Relaxed structures from a DFT study of C at the coincidence interface of Ir(111) with N-terminated WC-type TaN(0001)

They can include metastable forms and reference structures, such as a clean host or a free molecule. Learned potentials proposed many of the starting structures, and made any amorphous part.

A periodic cell (CIr93N52Ta39), relaxed in r2SCAN with the first 42 atoms held:
185
Lattice="10.8748 0 0 -5.4374 9.4178 0 -0.4424 0.3898 22.8331" pbc="T T T"
Ta 2.518 2.429 19.241
Ta 5.437 3.144 19.211
Ta 8.373 3.817 19.227
Ta 0.431 4.548 19.25
Ta 3.359 5.335 19.235
Ta 6.307 6.026 19.199
Ta -1.634 6.714 19.235
Ta -3.7 8.926 19.242
Ta 7.546 0.942 19.285
Ta -0.363 1.655 19.287
Ta 1.271 7.481 19.29
Ta 4.24 8.224 19.278
Ta -0.823 9.672 19.267
N 5.052 4.891 20.339
N -2.933 5.482 20.339
N 4.171 2.059 20.404
N 7.041 2.669 20.366
N -0.926 3.288 20.415
N 2.119 4.188 20.413
N -0.013 6.172 20.416
N 3.01 7.044 20.401
N 6.004 7.678 20.366
N -2.02 8.349 20.378
N 9.274 0.473 20.512
N 1.413 1.151 20.454
N 0.789 9.212 20.477
Ir 5.238 0.463 22.201
Ir -0.283 5.341 22.249
Ir -0.427 0.524 22.306
Ir 2.227 0.54 22.324
Ir 7.886 0.484 22.339
Ir 3.841 2.701 22.312
Ir 6.597 2.845 22.31
Ir -1.568 2.986 22.341
Ir 2.414 5.045 22.276
Ir 5.122 5.132 22.324
Ir -3.023 5.276 22.327
Ir 3.671 7.456 22.255
Ir -4.503 7.576 22.338
Ir -1.763 7.695 22.265
Ir 1.035 7.58 22.386
Ir 1.052 2.857 22.463
Ir 6.938 4.041 1.649
Ir -1.247 8.754 1.634
Ir 0.119 1.693 1.717
Ir 2.862 1.652 1.707
Ir 5.603 1.657 1.653
Ir 8.315 1.707 1.674
Ir 1.487 4.048 1.699
Ir 4.221 3.992 1.66
Ir -1.227 4.09 1.681
Ir 2.838 6.349 1.662
Ir -2.608 6.418 1.656
Ir 0.106 6.414 1.676
Ir 5.538 6.364 1.66
Ir -3.999 8.736 1.686
Ir 1.5 8.75 1.676
Ir 4.201 8.73 1.68
Ir 1.488 0.901 3.91
Ir 4.222 0.885 3.873
Ir 6.931 0.892 3.879
Ir 9.633 0.903 3.902
Ir 2.856 3.231 3.878
Ir 5.575 3.236 3.87
Ir 0.121 3.266 3.898
Ir 8.278 3.255 3.879
Ir -1.24 5.614 3.9
Ir 1.49 5.597 3.893
Ir 4.205 5.588 3.876
Ir 6.917 5.598 3.878
Ir -2.584 7.962 3.88
Ir 0.142 7.969 3.901
Ir 2.852 7.954 3.87
Ir 5.553 7.951 3.887
Ir 0.128 0.111 6.091
Ir 2.855 0.109 6.094
Ir -1.245 2.47 6.116
Ir 1.484 2.462 6.117
Ir 4.205 2.454 6.109
Ir 6.925 2.461 6.111
Ir -2.596 4.823 6.11
Ir 0.123 4.825 6.119
Ir 2.835 4.813 6.081
Ir 5.568 4.811 6.098
Ir -3.939 7.176 6.079
Ir -1.227 7.183 6.094
Ir 1.49 7.168 6.115
Ir 4.217 7.163 6.085
Ir 0.142 9.521 6.116
Ir 2.849 9.515 6.112
Ir 0.071 1.686 8.31
Ir 2.842 1.672 8.323
Ir 8.24 1.659 8.33
Ir 1.372 4.012 8.334
Ir 4.291 3.964 8.282
Ir 6.919 4.034 8.331
Ir -2.543 6.44 8.323
Ir 0.116 6.421 8.312
Ir 2.824 6.4 8.315
Ir 5.621 6.369 8.302
Ir 4.213 8.693 8.297
Ir -3.943 8.764 8.294
Ir -1.188 8.778 8.33
Ir 5.583 1.657 8.352
Ir -1.299 4.084 8.372
Ir 1.481 8.686 8.388
C 2.901 4.79 9.483
Ir 1.403 0.917 10.449
Ir -2.52 8.081 10.444
Ir 9.575 0.796 10.466
Ir 4.203 1.048 10.503
Ir 7.984 3.104 10.536
Ir -0.15 3.235 10.51
Ir 7.15 5.637 10.52
Ir -0.99 5.912 10.524
Ir 2.983 7.829 10.507
Ir 5.647 7.903 10.46
Ir 6.863 0.659 10.568
Ir 2.601 3.23 10.644
Ir 4.442 5.426 10.578
N -0.002 6.258 12.242
N 4.248 1.918 12.302
N 7.134 2.679 12.296
N 5.041 4.806 12.335
N 2.915 7.072 12.325
N 0.886 9.21 12.285
N 9.289 0.525 12.419
N 1.289 1.154 12.426
N -0.72 3.308 12.392
N 2.116 4.065 12.369
N -2.948 5.544 12.351
N 5.852 7.78 12.428
N -2.136 8.402 12.367
Ta 1.236 7.486 13.441
Ta 7.545 0.974 13.487
Ta 2.568 2.409 13.5
Ta 5.466 3.13 13.487
Ta 8.401 3.842 13.483
Ta 0.449 4.609 13.474
Ta 3.358 5.328 13.472
Ta 6.269 6.018 13.49
Ta -1.646 6.721 13.469
Ta 4.176 8.21 13.528
Ta -0.813 9.636 13.451
Ta -0.379 1.686 13.569
Ta -3.735 8.92 13.552
N 9.212 0.474 15.012
N 1.29 1.2 15.014
N 4.207 1.92 14.963
N 7.134 2.64 14.963
N -0.813 3.366 14.995
N 2.122 4.113 14.973
N 5.04 4.831 14.964
N -2.899 5.525 14.963
N 0.021 6.266 14.953
N 2.939 7.001 14.972
N 5.87 7.716 15
N -2.063 8.435 14.979
N 0.845 9.167 14.957
Ta 7.548 0.951 16.387
Ta -0.393 1.679 16.409
Ta 2.535 2.411 16.379
Ta 5.458 3.128 16.354
Ta 8.39 3.845 16.366
Ta 0.44 4.578 16.368
Ta 3.363 5.31 16.363
Ta 6.297 6.027 16.359
Ta -1.645 6.748 16.359
Ta 1.274 7.479 16.368
Ta 4.199 8.202 16.393
Ta -3.734 8.925 16.389
Ta -0.812 9.65 16.367
N 5.03 4.828 17.737
N -2.898 5.536 17.74
N 9.231 0.467 17.816
N 1.291 1.2 17.785
N 4.204 1.927 17.765
N 7.129 2.626 17.761
N -0.814 3.359 17.776
N 2.102 4.107 17.762
N 0.028 6.267 17.775
N 2.934 7.003 17.779
N 5.885 7.721 17.765
N -2.048 8.446 17.764
N 0.858 9.165 17.804

A periodic cell (CIr92N52Ta39), relaxed in r2SCAN with the first 42 atoms held:
184
Lattice="10.8748 0 0 -5.4374 9.4178 0 -0.4424 0.3898 22.8331" pbc="T T T"
Ta 2.518 2.429 19.241
Ta 5.437 3.144 19.211
Ta 8.373 3.817 19.227
Ta 0.431 4.548 19.25
Ta 3.359 5.335 19.235
Ta 6.307 6.026 19.199
Ta -1.634 6.714 19.235
Ta -3.7 8.926 19.242
Ta 7.546 0.942 19.285
Ta -0.363 1.655 19.287
Ta 1.271 7.481 19.29
Ta 4.24 8.224 19.278
Ta -0.823 9.672 19.267
N 5.052 4.891 20.339
N -2.933 5.482 20.339
N 4.171 2.059 20.404
N 7.041 2.669 20.366
N -0.926 3.288 20.415
N 2.119 4.188 20.413
N -0.013 6.172 20.416
N 3.01 7.044 20.401
N 6.004 7.678 20.366
N -2.02 8.349 20.378
N 9.274 0.473 20.512
N 1.413 1.151 20.454
N 0.789 9.212 20.477
Ir 5.238 0.463 22.201
Ir -0.283 5.341 22.249
Ir -0.427 0.524 22.306
Ir 2.227 0.54 22.324
Ir 7.886 0.484 22.339
Ir 3.841 2.701 22.312
Ir 6.597 2.845 22.31
Ir -1.568 2.986 22.341
Ir 2.414 5.045 22.276
Ir 5.122 5.132 22.324
Ir -3.023 5.276 22.327
Ir 3.671 7.456 22.255
Ir -4.503 7.576 22.338
Ir -1.763 7.695 22.265
Ir 1.035 7.58 22.386
Ir 1.052 2.857 22.463
Ir 0.11 1.705 1.725
Ir 2.851 1.67 1.73
Ir 5.587 1.663 1.665
Ir 8.304 1.714 1.684
Ir 4.211 4 1.67
Ir 6.926 4.046 1.657
Ir -1.235 4.098 1.688
Ir 1.477 4.057 1.704
Ir -2.618 6.421 1.669
Ir 0.097 6.424 1.678
Ir 2.829 6.359 1.674
Ir 5.529 6.372 1.665
Ir -4.011 8.746 1.704
Ir 4.192 8.74 1.686
Ir -1.254 8.76 1.657
Ir 1.489 8.757 1.677
Ir 1.46 0.911 3.942
Ir 4.202 0.892 3.901
Ir 6.912 0.905 3.887
Ir 9.616 0.916 3.913
Ir 0.106 3.286 3.916
Ir 2.836 3.252 3.898
Ir 5.551 3.251 3.888
Ir 8.261 3.272 3.891
Ir -1.255 5.634 3.91
Ir 1.48 5.612 3.913
Ir 4.185 5.602 3.888
Ir 6.897 5.612 3.89
Ir -2.605 7.971 3.897
Ir 0.128 7.976 3.922
Ir 2.837 7.966 3.887
Ir 5.535 7.96 3.905
Ir 0.093 0.127 6.128
Ir 2.825 0.124 6.123
Ir 5.553 0.124 6.133
Ir 8.246 0.11 6.118
Ir -1.261 2.497 6.128
Ir 1.457 2.501 6.141
Ir 4.175 2.482 6.125
Ir 6.897 2.49 6.126
Ir -2.621 4.845 6.129
Ir 5.525 4.829 6.135
Ir 0.119 4.863 6.141
Ir 2.815 4.852 6.138
Ir -3.972 7.188 6.113
Ir -1.24 7.2 6.123
Ir 4.184 7.184 6.113
Ir 1.501 7.184 6.167
Ir 0.056 1.717 8.331
Ir 2.796 1.716 8.336
Ir 4.127 4.018 8.326
Ir 6.873 4.061 8.345
Ir 5.526 6.382 8.326
Ir -2.564 6.475 8.348
Ir 4.16 8.745 8.314
Ir -3.993 8.762 8.329
Ir -1.222 8.808 8.345
Ir 5.543 1.719 8.361
Ir 8.216 1.676 8.352
Ir -1.306 4.113 8.369
Ir 1.42 4.105 8.399
Ir 0.148 6.44 8.359
Ir 1.445 8.742 8.371
Ir 2.786 6.509 8.893
Ir -2.522 8.098 10.442
Ir 6.836 0.735 10.529
Ir 9.563 0.836 10.455
Ir 1.382 0.921 10.463
Ir 4.178 1.088 10.507
Ir 8 3.136 10.537
Ir -0.121 3.283 10.497
Ir 2.643 3.294 10.528
Ir 4.524 5.257 10.533
Ir -1.003 5.9 10.531
Ir 5.42 7.883 10.498
Ir 7.147 5.656 10.55
C 3.473 6.921 10.823
N 2.982 7.045 12.11
N 0.032 6.245 12.212
N 0.931 9.176 12.21
N 4.26 1.899 12.311
N 7.155 2.67 12.29
N 2.163 4.036 12.308
N 9.292 0.455 12.38
N 1.3 1.146 12.423
N -0.701 3.286 12.381
N 5.074 4.744 12.353
N -2.917 5.527 12.353
N 5.868 7.738 12.419
N -2.109 8.386 12.36
Ta 0.481 4.587 13.443
Ta 3.387 5.292 13.439
Ta 1.282 7.472 13.365
Ta -0.773 9.607 13.434
Ta 7.567 0.951 13.46
Ta -0.372 1.656 13.548
Ta 2.587 2.382 13.485
Ta 5.495 3.096 13.495
Ta 8.432 3.819 13.484
Ta 6.3 5.993 13.488
Ta -1.603 6.706 13.463
Ta 4.199 8.19 13.509
Ta -3.715 8.895 13.531
N 2.143 4.093 14.944
N 0.044 6.25 14.928
N 2.956 6.983 14.909
N 0.868 9.15 14.926
N 9.231 0.458 14.993
N 1.304 1.186 15.004
N 4.224 1.901 14.961
N 7.156 2.621 14.962
N -0.796 3.349 14.985
N 5.06 4.811 14.958
N -2.879 5.51 14.959
N 5.896 7.702 14.991
N -2.042 8.418 14.968
Ta 3.376 5.299 16.343
Ta 1.289 7.465 16.338
Ta 7.563 0.937 16.376
Ta -0.379 1.667 16.4
Ta 2.548 2.398 16.369
Ta 5.471 3.114 16.354
Ta 8.406 3.832 16.363
Ta 0.456 4.567 16.354
Ta 6.31 6.015 16.357
Ta -1.628 6.736 16.352
Ta 4.214 8.19 16.375
Ta -3.72 8.914 16.381
Ta -0.796 9.635 16.357
N 5.035 4.822 17.733
N -2.888 5.529 17.738
N 9.239 0.457 17.808
N 1.299 1.192 17.78
N 4.211 1.918 17.762
N 7.139 2.615 17.758
N -0.803 3.351 17.772
N 2.111 4.102 17.754
N 0.041 6.261 17.766
N 2.941 6.995 17.764
N 5.891 7.715 17.759
N -2.039 8.438 17.76
N 0.868 9.155 17.794

A periodic cell (CIr93N52Ta39), relaxed in r2SCAN with the first 42 atoms held:
185
Lattice="10.8748 0 0 -5.4374 9.4178 0 -0.4424 0.3898 22.8331" pbc="T T T"
Ta 2.518 2.429 19.241
Ta 5.437 3.144 19.211
Ta 8.373 3.817 19.227
Ta 0.431 4.548 19.25
Ta 3.359 5.335 19.235
Ta 6.307 6.026 19.199
Ta -1.634 6.714 19.235
Ta -3.7 8.926 19.242
Ta 7.546 0.942 19.285
Ta -0.363 1.655 19.287
Ta 1.271 7.481 19.29
Ta 4.24 8.224 19.278
Ta -0.823 9.672 19.267
N 5.052 4.891 20.339
N -2.933 5.482 20.339
N 4.171 2.059 20.404
N 7.041 2.669 20.366
N -0.926 3.288 20.415
N 2.119 4.188 20.413
N -0.013 6.172 20.416
N 3.01 7.044 20.401
N 6.004 7.678 20.366
N -2.02 8.349 20.378
N 9.274 0.473 20.512
N 1.413 1.151 20.454
N 0.789 9.212 20.477
Ir 5.238 0.463 22.201
Ir -0.283 5.341 22.249
Ir -0.427 0.524 22.306
Ir 2.227 0.54 22.324
Ir 7.886 0.484 22.339
Ir 3.841 2.701 22.312
Ir 6.597 2.845 22.31
Ir -1.568 2.986 22.341
Ir 2.414 5.045 22.276
Ir 5.122 5.132 22.324
Ir -3.023 5.276 22.327
Ir 3.671 7.456 22.255
Ir -4.503 7.576 22.338
Ir -1.763 7.695 22.265
Ir 1.035 7.58 22.386
Ir 1.052 2.857 22.463
Ir 6.934 4.034 1.648
Ir -1.25 8.747 1.642
Ir 2.858 1.646 1.707
Ir 0.116 1.684 1.713
Ir 5.599 1.65 1.654
Ir 8.311 1.701 1.673
Ir 1.482 4.043 1.7
Ir 4.218 3.987 1.661
Ir -1.231 4.083 1.681
Ir 2.835 6.343 1.657
Ir -2.613 6.409 1.663
Ir 0.102 6.408 1.676
Ir 5.533 6.359 1.66
Ir -4.002 8.728 1.685
Ir 1.498 8.742 1.675
Ir 4.198 8.723 1.681
Ir 1.485 0.888 3.911
Ir 4.213 0.878 3.873
Ir 6.92 0.882 3.878
Ir 9.63 0.887 3.893
Ir 2.85 3.222 3.877
Ir 5.563 3.229 3.875
Ir 8.269 3.245 3.877
Ir 0.117 3.255 3.889
Ir -1.249 5.608 3.895
Ir 1.49 5.583 3.894
Ir 4.195 5.575 3.877
Ir 6.907 5.591 3.879
Ir 2.846 7.944 3.871
Ir 5.548 7.932 3.895
Ir -2.591 7.954 3.884
Ir 0.13 7.957 3.904
Ir -1.253 2.437 6.082
Ir 4.199 2.449 6.114
Ir 1.472 2.453 6.117
Ir 6.909 2.453 6.114
Ir -2.614 4.808 6.102
Ir 0.112 4.802 6.11
Ir 2.825 4.802 6.116
Ir 5.549 4.794 6.109
Ir 4.198 7.149 6.09
Ir -3.955 7.159 6.104
Ir -1.236 7.161 6.113
Ir 1.487 7.164 6.086
Ir -5.315 9.514 6.088
Ir -2.59 9.517 6.104
Ir 0.128 9.507 6.12
Ir 2.838 9.5 6.103
Ir 8.223 1.619 8.315
Ir 0.063 1.674 8.299
Ir 2.836 1.686 8.327
Ir -1.295 4.02 8.302
Ir 4.166 3.987 8.344
Ir 6.837 3.981 8.303
Ir 2.83 6.328 8.34
Ir 5.559 6.329 8.323
Ir -2.555 6.429 8.349
Ir 0.18 6.379 8.266
Ir 4.214 8.69 8.296
Ir -3.947 8.752 8.295
Ir -1.197 8.771 8.329
Ir 5.572 1.648 8.355
Ir 1.439 4.028 8.351
Ir 1.492 8.663 8.371
C -2.04 4.961 9.973
Ir 9.553 0.805 10.464
Ir 1.405 0.941 10.457
Ir 4.203 1.083 10.503
Ir -0.053 3.216 10.488
Ir 8.059 3.16 10.541
Ir 2.651 3.321 10.529
Ir 4.321 5.422 10.505
Ir 2.963 7.782 10.475
Ir 5.624 7.925 10.45
Ir -2.55 8.124 10.463
Ir 6.852 0.633 10.563
Ir 6.998 5.665 10.588
Ir -0.749 6.258 10.568
N 4.254 1.936 12.295
N 7.144 2.669 12.271
N 2.148 4.078 12.307
N 5.012 4.829 12.29
N 0.047 6.293 12.328
N 2.92 7.098 12.332
N 0.894 9.218 12.306
N 9.299 0.534 12.418
N 1.303 1.164 12.424
N -0.7 3.34 12.371
N -2.964 5.588 12.387
N 5.833 7.797 12.425
N -2.124 8.418 12.386
Ta 3.362 5.345 13.45
Ta 4.636 0.239 13.458
Ta 7.554 0.995 13.485
Ta 2.576 2.424 13.479
Ta 5.479 3.156 13.465
Ta 8.412 3.869 13.469
Ta 0.474 4.613 13.48
Ta 6.272 6.035 13.484
Ta -1.637 6.746 13.516
Ta 1.263 7.517 13.486
Ta 4.181 8.231 13.536
Ta -3.723 8.927 13.548
Ta -0.365 1.711 13.552
N 5.044 4.84 14.95
N 9.222 0.491 15.012
N 1.297 1.213 15.008
N 4.216 1.936 14.956
N 7.144 2.657 14.953
N -0.804 3.379 14.988
N 2.13 4.119 14.956
N -2.891 5.536 14.975
N 0.034 6.276 14.977
N 2.948 7.015 14.978
N 5.878 7.727 15.001
N -2.056 8.449 14.988
N 0.854 9.185 14.971
Ta 5.463 3.139 16.345
Ta 7.555 0.962 16.387
Ta -0.386 1.688 16.404
Ta 2.541 2.42 16.371
Ta 8.395 3.854 16.362
Ta 0.447 4.586 16.369
Ta 3.369 5.318 16.355
Ta 6.301 6.034 16.358
Ta -1.639 6.756 16.372
Ta 1.28 7.488 16.381
Ta 4.206 8.211 16.395
Ta -3.729 8.934 16.389
Ta -0.806 9.662 16.37
N 5.033 4.832 17.734
N -2.896 5.539 17.741
N 9.235 0.473 17.815
N 1.294 1.206 17.782
N 4.207 1.935 17.763
N 7.131 2.633 17.758
N -0.811 3.363 17.774
N 2.107 4.112 17.759
N 0.032 6.271 17.781
N 2.94 7.006 17.781
N 5.888 7.726 17.765
N -2.045 8.454 17.767
N 0.861 9.174 17.807

A periodic cell (CIr93N52Ta39), relaxed in r2SCAN with the first 42 atoms held:
185
Lattice="10.8748 0 0 -5.4374 9.4178 0 -0.4424 0.3898 22.8331" pbc="T T T"
Ta 2.518 2.429 19.241
Ta 5.437 3.144 19.211
Ta 8.373 3.817 19.227
Ta 0.431 4.548 19.25
Ta 3.359 5.335 19.235
Ta 6.307 6.026 19.199
Ta -1.634 6.714 19.235
Ta -3.7 8.926 19.242
Ta 7.546 0.942 19.285
Ta -0.363 1.655 19.287
Ta 1.271 7.481 19.29
Ta 4.24 8.224 19.278
Ta -0.823 9.672 19.267
N 5.052 4.891 20.339
N -2.933 5.482 20.339
N 4.171 2.059 20.404
N 7.041 2.669 20.366
N -0.926 3.288 20.415
N 2.119 4.188 20.413
N -0.013 6.172 20.416
N 3.01 7.044 20.401
N 6.004 7.678 20.366
N -2.02 8.349 20.378
N 9.274 0.473 20.512
N 1.413 1.151 20.454
N 0.789 9.212 20.477
Ir 5.238 0.463 22.201
Ir -0.283 5.341 22.249
Ir -0.427 0.524 22.306
Ir 2.227 0.54 22.324
Ir 7.886 0.484 22.339
Ir 3.841 2.701 22.312
Ir 6.597 2.845 22.31
Ir -1.568 2.986 22.341
Ir 2.414 5.045 22.276
Ir 5.122 5.132 22.324
Ir -3.023 5.276 22.327
Ir 3.671 7.456 22.255
Ir -4.503 7.576 22.338
Ir -1.763 7.695 22.265
Ir 1.035 7.58 22.386
Ir 1.052 2.857 22.463
Ir 6.933 4.031 1.649
Ir -1.25 8.742 1.641
Ir 2.857 1.64 1.7
Ir 5.598 1.646 1.653
Ir 0.111 1.674 1.709
Ir 8.308 1.697 1.67
Ir 1.483 4.037 1.691
Ir 4.218 3.981 1.659
Ir -1.232 4.079 1.677
Ir 2.834 6.337 1.659
Ir -2.613 6.404 1.659
Ir 0.102 6.402 1.674
Ir 5.532 6.354 1.661
Ir -4.003 8.723 1.682
Ir 1.499 8.739 1.678
Ir 4.197 8.715 1.673
Ir 1.484 0.878 3.904
Ir 4.213 0.87 3.87
Ir 6.92 0.876 3.877
Ir 9.633 0.89 3.885
Ir 0.115 3.236 3.873
Ir 2.851 3.209 3.874
Ir 5.563 3.221 3.875
Ir 8.268 3.239 3.875
Ir -1.254 5.597 3.892
Ir 1.486 5.57 3.891
Ir 4.194 5.563 3.875
Ir 6.905 5.583 3.873
Ir -2.594 7.945 3.876
Ir 0.132 7.949 3.891
Ir 2.844 7.93 3.871
Ir 5.548 7.923 3.897
Ir -1.265 2.428 6.103
Ir 1.463 2.436 6.103
Ir 4.198 2.436 6.115
Ir 6.906 2.441 6.116
Ir -2.614 4.801 6.116
Ir 0.099 4.773 6.072
Ir 2.824 4.775 6.108
Ir 5.555 4.779 6.109
Ir -3.953 7.147 6.099
Ir -1.242 7.149 6.088
Ir 1.489 7.141 6.09
Ir 4.197 7.128 6.086
Ir -5.325 9.499 6.079
Ir -2.596 9.509 6.091
Ir 0.134 9.5 6.119
Ir 2.849 9.491 6.08
Ir 0.151 6.29 8.206
Ir 0.053 1.64 8.297
Ir 8.219 1.626 8.319
Ir 2.826 1.677 8.321
Ir -1.298 4.006 8.317
Ir 1.398 3.996 8.339
Ir 4.174 3.967 8.34
Ir 6.894 4.002 8.342
Ir 2.859 6.269 8.307
Ir 5.586 6.318 8.325
Ir -2.557 6.385 8.347
Ir 1.464 8.627 8.31
Ir -3.958 8.742 8.286
Ir -1.236 8.742 8.29
Ir 4.213 8.661 8.292
Ir 5.552 1.652 8.357
C 0.989 8.042 10.181
Ir 5.663 7.91 10.447
Ir 9.547 0.77 10.46
Ir 1.39 0.935 10.457
Ir 4.173 1.139 10.512
Ir 8.009 3.126 10.514
Ir -0.146 3.186 10.467
Ir 2.618 3.344 10.526
Ir 4.384 5.402 10.503
Ir 7.075 5.643 10.524
Ir -0.43 6.808 10.543
Ir 2.945 7.701 10.471
Ir -2.56 8.133 10.455
Ir 6.777 0.533 10.638
N 4.257 1.945 12.313
N 7.147 2.7 12.27
N -0.718 3.386 12.345
N 2.144 4.1 12.304
N 5.028 4.837 12.292
N -2.908 5.587 12.308
N 0.076 6.319 12.347
N 9.303 0.543 12.424
N 1.285 1.184 12.421
N 2.882 7.107 12.369
N 5.843 7.794 12.415
N -2.125 8.434 12.392
N 0.889 9.236 12.432
Ta 8.42 3.884 13.45
Ta 4.619 0.255 13.5
Ta 7.563 1.016 13.502
Ta -0.367 1.733 13.545
Ta 2.57 2.436 13.481
Ta 5.48 3.164 13.469
Ta 0.479 4.624 13.476
Ta 3.372 5.355 13.451
Ta 6.296 6.041 13.466
Ta -1.635 6.757 13.502
Ta 4.184 8.23 13.525
Ta -3.722 8.94 13.542
Ta 1.261 7.521 13.575
N 5.051 4.846 14.947
N 9.227 0.497 15.013
N 1.294 1.223 15.006
N 4.211 1.947 14.966
N 7.146 2.665 14.957
N -0.8 3.388 14.981
N 2.132 4.127 14.96
N -2.89 5.548 14.951
N 0.033 6.281 14.99
N 2.959 7.021 14.994
N 5.883 7.731 14.994
N -2.06 8.46 14.997
N 0.85 9.201 15.017
Ta 5.465 3.147 16.348
Ta 7.557 0.97 16.396
Ta -0.385 1.695 16.402
Ta 2.54 2.428 16.373
Ta 8.397 3.862 16.356
Ta 0.448 4.591 16.369
Ta 3.373 5.323 16.358
Ta 6.303 6.039 16.35
Ta -1.64 6.763 16.369
Ta 1.281 7.495 16.404
Ta 4.211 8.216 16.394
Ta -3.731 8.941 16.387
Ta -0.808 9.67 16.386
N 5.036 4.837 17.734
N -2.897 5.543 17.738
N 9.238 0.477 17.816
N 1.293 1.21 17.782
N 4.206 1.942 17.767
N 7.133 2.641 17.759
N -0.812 3.368 17.772
N 2.107 4.116 17.76
N 0.029 6.272 17.786
N 2.946 7.01 17.787
N 5.89 7.728 17.764
N -2.048 8.455 17.769
N 0.862 9.18 17.817

A periodic cell (CIr92N52Ta39), relaxed in r2SCAN with the first 42 atoms held:
184
Lattice="10.8748 0 0 -5.4374 9.4178 0 -0.4424 0.3898 22.8331" pbc="T T T"
Ta 2.518 2.429 19.241
Ta 5.437 3.144 19.211
Ta 8.373 3.817 19.227
Ta 0.431 4.548 19.25
Ta 3.359 5.335 19.235
Ta 6.307 6.026 19.199
Ta -1.634 6.714 19.235
Ta -3.7 8.926 19.242
Ta 7.546 0.942 19.285
Ta -0.363 1.655 19.287
Ta 1.271 7.481 19.29
Ta 4.24 8.224 19.278
Ta -0.823 9.672 19.267
N 5.052 4.891 20.339
N -2.933 5.482 20.339
N 4.171 2.059 20.404
N 7.041 2.669 20.366
N -0.926 3.288 20.415
N 2.119 4.188 20.413
N -0.013 6.172 20.416
N 3.01 7.044 20.401
N 6.004 7.678 20.366
N -2.02 8.349 20.378
N 9.274 0.473 20.512
N 1.413 1.151 20.454
N 0.789 9.212 20.477
Ir 5.238 0.463 22.201
Ir -0.283 5.341 22.249
Ir -0.427 0.524 22.306
Ir 2.227 0.54 22.324
Ir 7.886 0.484 22.339
Ir 3.841 2.701 22.312
Ir 6.597 2.845 22.31
Ir -1.568 2.986 22.341
Ir 2.414 5.045 22.276
Ir 5.122 5.132 22.324
Ir -3.023 5.276 22.327
Ir 3.671 7.456 22.255
Ir -4.503 7.576 22.338
Ir -1.763 7.695 22.265
Ir 1.035 7.58 22.386
Ir 1.052 2.857 22.463
Ir -1.249 8.743 1.643
Ir 2.858 1.641 1.713
Ir 5.601 1.646 1.66
Ir 0.113 1.688 1.73
Ir 8.309 1.695 1.68
Ir 1.481 4.039 1.702
Ir 4.216 3.982 1.667
Ir 6.935 4.029 1.655
Ir -1.231 4.076 1.682
Ir 2.835 6.339 1.665
Ir -2.611 6.404 1.662
Ir 0.103 6.402 1.68
Ir 5.533 6.352 1.669
Ir -3.998 8.719 1.703
Ir 1.498 8.737 1.682
Ir 4.191 8.717 1.696
Ir 1.486 0.882 3.919
Ir 4.215 0.867 3.881
Ir 6.924 0.869 3.889
Ir 9.635 0.878 3.928
Ir 0.118 3.245 3.905
Ir 2.848 3.213 3.888
Ir 5.565 3.217 3.886
Ir 8.271 3.234 3.89
Ir -1.246 5.595 3.908
Ir 1.485 5.574 3.914
Ir 4.191 5.561 3.892
Ir 6.909 5.58 3.879
Ir -2.594 7.944 3.886
Ir 0.133 7.941 3.908
Ir 2.84 7.927 3.893
Ir 5.548 7.918 3.909
Ir -1.245 2.438 6.122
Ir 1.468 2.447 6.136
Ir 4.197 2.436 6.129
Ir 6.916 2.435 6.13
Ir -2.591 4.791 6.118
Ir 0.108 4.814 6.137
Ir 2.81 4.792 6.146
Ir 5.552 4.776 6.119
Ir -3.943 7.133 6.107
Ir -1.231 7.147 6.106
Ir 1.455 7.128 6.138
Ir 4.188 7.126 6.107
Ir -5.304 9.486 6.106
Ir -2.583 9.496 6.116
Ir 0.132 9.483 6.13
Ir 2.83 9.476 6.127
Ir 0.07 1.626 8.308
Ir 8.215 1.613 8.343
Ir 2.827 1.668 8.349
Ir 6.893 4.002 8.344
Ir 5.584 6.321 8.335
Ir -2.568 6.365 8.308
Ir -3.935 8.72 8.314
Ir -1.22 8.726 8.3
Ir 4.209 8.663 8.296
Ir 5.562 1.632 8.359
Ir -1.284 4.027 8.355
Ir 1.384 4.028 8.395
Ir 4.173 3.967 8.353
Ir 2.803 6.297 8.367
Ir 1.486 8.614 8.395
Ir 0.107 6.341 9.056
Ir 5.633 7.892 10.441
Ir 9.585 0.767 10.464
Ir 1.439 0.884 10.451
Ir 4.207 1.041 10.525
Ir 8.004 3.092 10.527
Ir -0.122 3.151 10.457
Ir 2.674 3.293 10.539
Ir 4.404 5.383 10.514
Ir 7.109 5.635 10.51
Ir -1.979 7.741 10.534
Ir 2.966 7.753 10.463
Ir 6.868 0.642 10.561
C -0.351 6.648 10.882
N 0.008 6.342 12.134
N 4.252 1.947 12.297
N 7.149 2.703 12.285
N -0.709 3.396 12.327
N 2.146 4.098 12.284
N 5.034 4.829 12.296
N -2.934 5.567 12.313
N 2.922 7.104 12.326
N 0.91 9.224 12.299
N 9.305 0.538 12.414
N 1.315 1.166 12.406
N 5.858 7.792 12.402
N -2.085 8.453 12.381
Ta 8.423 3.877 13.447
Ta 0.483 4.632 13.446
Ta 3.367 5.354 13.438
Ta 4.646 0.262 13.461
Ta 7.566 1.002 13.486
Ta -0.353 1.739 13.526
Ta 2.567 2.444 13.473
Ta 5.48 3.162 13.467
Ta 6.288 6.05 13.469
Ta -1.666 6.758 13.482
Ta 1.273 7.536 13.475
Ta 4.189 8.24 13.527
Ta -3.717 8.932 13.534
N 2.127 4.133 14.941
N 5.047 4.849 14.945
N -2.893 5.555 14.945
N 0.026 6.294 14.915
N 9.228 0.503 15.004
N 1.294 1.228 14.996
N 4.216 1.946 14.955
N 7.147 2.666 14.953
N -0.793 3.394 14.963
N 2.949 7.031 14.969
N 5.879 7.739 14.991
N -2.063 8.461 14.984
N 0.861 9.193 14.966
Ta 5.464 3.147 16.345
Ta 0.448 4.598 16.349
Ta 3.368 5.328 16.35
Ta 6.3 6.043 16.349
Ta 7.558 0.972 16.384
Ta -0.384 1.699 16.394
Ta 2.54 2.429 16.366
Ta 8.398 3.864 16.351
Ta -1.64 6.766 16.354
Ta 1.28 7.495 16.369
Ta 4.208 8.22 16.389
Ta -3.731 8.944 16.382
Ta -0.806 9.668 16.37
N 5.033 4.839 17.731
N -2.895 5.546 17.733
N 9.238 0.479 17.812
N 1.293 1.212 17.778
N 4.206 1.94 17.762
N 7.134 2.64 17.755
N -0.81 3.373 17.766
N 2.105 4.119 17.754
N 0.031 6.275 17.771
N 2.94 7.012 17.777
N 5.889 7.73 17.761
N -2.045 8.456 17.762
N 0.862 9.176 17.804
